DFT results

compound, space group, case, functional, remark, result
monoclinic ZrO2, -, "Mo replacing Zr, charge -1, spin 3/2, about C1 symmetry, nucleus: O with 2 Zr at 2.04 to 2.12 Å and 1 Mo at 2.12 Å, 2.12 Å from the atom with the most spin", DD-PBE0 on HSE06 geometries, -, isotropic part of the ¹⁷O hyperfine tensor 2.26 MHz; anisotropic ¹⁷O hyperfine coupling constant b (A∥ = a + 2b) 1.22 MHz; nuclear quadrupole coupling constant of ¹⁷O -2.06 MHz; Voronoi atomic spin population ρ 0.067 electrons
monoclinic HfO2, P21/c, "Sn on Hf's site next to Zr on Hf's site, charge -1, spin 1/2, about C1 symmetry, nucleus: O with 3 Hf at 2.10 to 2.21 Å and 1 Sn at 2.35 Å, 2.35 Å from the atom with the most spin", DFT-HSE06, this charge is never the stable one, isotropic part of the ¹⁷O hyperfine tensor -61.2 MHz; anisotropic ¹⁷O hyperfine coupling constant b (A∥ = a + 2b) -6.14 MHz; nuclear quadrupole coupling constant of ¹⁷O -1.39 MHz; η 0.19; Voronoi atomic spin population ρ 0.055 electrons; s-projected spin magnetization within the atom's PAW sphere 0.007 electrons
tetragonal HfSiO4, I41/amd, "Ni replacing Hf, charge 0, spin 1, about C1 symmetry, nucleus: O with 1 Si at 1.61 Å, 1 Ni at 2.04 Å and 1 Hf at 2.21 Å, 2.04 Å from the atom with the most spin", DFT-HSE06, -, isotropic part of the ¹⁷O hyperfine tensor -25.7 MHz; anisotropic ¹⁷O hyperfine coupling constant b (A∥ = a + 2b) -3.33 MHz; nuclear quadrupole coupling constant of ¹⁷O 3.34 MHz; η 0.88; Voronoi atomic spin population ρ 0.029 electrons; s-projected spin magnetization within the atom's PAW sphere 0.006 electrons
α-Al2O3, -, "Mg–Zn complex (Mg_Al–Zn_Al), charge -1, spin 1/2, about C1 symmetry, nucleus: O with 3 Al at 1.83 to 1.96 Å and 1 Zn at 2.12 Å, 2.52 Å from the atom with the most spin", DFT-HSE06, "HSE06, which gave the structure, may spread the hole too far", isotropic part of the ¹⁷O hyperfine tensor -9.41 MHz; anisotropic ¹⁷O hyperfine coupling constant b (A∥ = a + 2b) -13.0 MHz; nuclear quadrupole coupling constant of ¹⁷O 1.76 MHz; η 0.50; Voronoi atomic spin population ρ 0.074 electrons; s-projected spin magnetization within the atom's PAW sphere 0.002 electrons
bixbyite Y2O3, -, "Ge–N complex (Ge_Y–N_O), charge +1, spin 1/2, on the Y site with 6 O at a mean 2.28 Å, about C1 symmetry, nucleus: O with 4 Y at 2.25 to 2.32 Å, 3.12 Å from the atom with the most spin", DD-PBE0 on HSE06 geometries, -, isotropic part of the ¹⁷O hyperfine tensor -1.74 MHz; anisotropic ¹⁷O hyperfine coupling constant b (A∥ = a + 2b) -1.67 MHz; nuclear quadrupole coupling constant of ¹⁷O -0.93 MHz; Voronoi atomic spin population ρ 0.008 electrons
rutile SnO2, P42/mnm, "vanadium (V, which isn't a vacancy) on Sn's site, charge 0, spin 1/2, about D2h symmetry, nucleus: O with 3 Sn at 2.05 to 2.07 Å, 3.8 Å from the atom with the most spin, mean of 4 alike", DD-PBE0 on HSE06 geometries, -, isotropic part of the ¹⁷O hyperfine tensor -2.84 MHz; anisotropic ¹⁷O hyperfine coupling constant b (A∥ = a + 2b) -0.52 MHz; nuclear quadrupole coupling constant of ¹⁷O 6.57 MHz; Voronoi atomic spin population ρ 0.003 electrons
alpha-quartz GeO2, -, "Hf–Hf complex (Hf_Ge–Hf_Ge), charge +1, spin 1/2, about C1 symmetry, nucleus: O with 1 Ge at 1.73 Å and 1 Hf at 1.92 Å, 2.68 Å from the atom with the most spin", PBEsol on HSE06 geometries, "a lower, rearranged state exists", isotropic part of the ¹⁷O hyperfine tensor -1.91 MHz; anisotropic ¹⁷O hyperfine coupling constant b (A∥ = a + 2b) -10.4 MHz; nuclear quadrupole coupling constant of ¹⁷O -4.43 MHz; Voronoi atomic spin population ρ 0.065 electrons
MgO, -, "Li–Li complex (Li_Mg–Li_Mg), charge -1, spin 1/2, about C2v symmetry, nucleus: O with 4 Mg at 2.09 to 2.13 Å and 2 Li at 2.33 to 2.34 Å, with the most spin", DD-PBE0 on HSE06 geometries, "HSE06, which gave the structure, may spread the hole too far", isotropic part of the ¹⁷O hyperfine tensor -44.5 MHz; anisotropic ¹⁷O hyperfine coupling constant b (A∥ = a + 2b) -120 MHz; nuclear quadrupole coupling constant of ¹⁷O -15.8 MHz; Voronoi atomic spin population ρ 0.798 electrons
HfZrO4, Pc, "La on Zr's site next to W on Hf's site, polar orthorhombic phase, Hf and Zr in alternate (001) planes, charge -2, spin 3/2, about C1 symmetry, nucleus: O with 1 Hf at 2.05 Å, 1 W at 2.11 Å, 1 Zr at 2.18 Å and 1 La at 2.83 Å, 2.11 Å from the atom with the most spin", DD-PBE0 on HSE06 geometries, -, isotropic part of the ¹⁷O hyperfine tensor -1.15 MHz; anisotropic ¹⁷O hyperfine coupling constant b (A∥ = a + 2b) 1.97 MHz; Voronoi atomic spin population ρ 0.112 electrons
α-quartz SiO2, P3221, "S–vacancy complex (S_O–V_O), charge +1, spin 1/2, about C1 symmetry, nucleus: O with 2 Si at 1.61 to 1.63 Å, 1.63 Å from the atom with the most spin", DFT-HSE06, this charge is never the stable one, isotropic part of the ¹⁷O hyperfine tensor -35.8 MHz; anisotropic ¹⁷O hyperfine coupling constant b (A∥ = a + 2b) -11.8 MHz; nuclear quadrupole coupling constant of ¹⁷O -4.83 MHz; η 0.50; Voronoi atomic spin population ρ 0.067 electrons; s-projected spin magnetization within the atom's PAW sphere 0.004 electrons
tetragonal SrTiO3, I4/mcm, "Pd on Ti's site, charge -1, spin 1/2, about C1 symmetry, nucleus: O with 1 Ti at 1.88 Å, 1 Pd at 2.01 Å and 4 Sr at 2.67 to 2.86 Å, 2.01 Å from the atom with the most spin", DFT-HSE06, some of the distortion may be the host's own, isotropic part of the ¹⁷O hyperfine tensor -21.4 MHz; anisotropic ¹⁷O hyperfine coupling constant b (A∥ = a + 2b) -3.43 MHz; nuclear quadrupole coupling constant of ¹⁷O -5.02 MHz; η 0.01; Voronoi atomic spin population ρ 0.018 electrons; s-projected spin magnetization within the atom's PAW sphere 0.002 electrons
rutile TiO2, -, "Pt replacing Ti, charge +1, spin 1/2, about C1 symmetry, nucleus: O with 3 Ti at 1.92 to 2.05 Å, 2.77 Å from the atom with the most spin", r2SCAN on HSE06 geometries, in a test radical the isotropic part was over 25% off the all-electron value, isotropic part of the ¹⁷O hyperfine tensor -2.38 MHz; anisotropic ¹⁷O hyperfine coupling constant b (A∥ = a + 2b) -2.87 MHz
β-Ga2O3, -, "Mn replacing Ga, charge -1, spin 5/2, on the Ga site with 6 O at a mean 2.00 Å, about Cs symmetry, nucleus: O with 2 Ga at 1.80 Å and 1 Mn at 2.06 Å, 2.06 Å from the atom with the most spin", DD-PBE0 on HSE06 geometries, -, isotropic part of the ¹⁷O hyperfine tensor -10.5 MHz; anisotropic ¹⁷O hyperfine coupling constant b (A∥ = a + 2b) -0.86 MHz; nuclear quadrupole coupling constant of ¹⁷O 5.73 MHz; Voronoi atomic spin population ρ 0.056 electrons